substitutional Ta on the Mo site with an adjacent H adatom in freestanding single-layer 2H-MoSe₂ / HSE06 (remark: the same atoms are lower as another defect; such sites, shapes and spins missed their lab check) / distance from Ta to the nearest Se atom, charge state q = -1: 2.56 Å / Bader charge of the Ta atom in charge state -1: 1.66 e / distance from H to the nearest Se atom, charge state q = -1: 1.52 Å / height of the H atom above the outermost atomic plane (q = -1): 1.14 Å / Bader charge of the H atom in charge state -1: -0.08 e
arsenic triselenide in C2/m, tantalum substituting for arsenic (Ta_{As}), 4i lattice site, nearest-neighbour shell of 6 Se atoms, mean separation 2.68 Å / HSE06 (remark: this charge state isn't settled) / shortest Ta–Se separation, defect charge +2: 2.42 Å / Ta dopant offset from the lattice site at q = +2: 0.02 Å / shortest Ta–As separation, defect charge -2: 2.57 Å / Ta dopant offset from the lattice site at q = -2: 0.60 Å